* Ga5P2As3 in Imm2: r2SCAN meta-GGA a-axis lattice constant 3.945 angstrom, b lattice parameter 19.73 angstrom, lattice constant c 5.574 angstrom, density 4.863 g/cc, mean distance to the closest neighbouring atom 2.394 angstrom, minimum atomic pair distance r_min 2.365 angstrom
* NbVO5 in Cm, (010) surface, 7.4 Å film: DFT-LDA ionisation energy 7.20 eV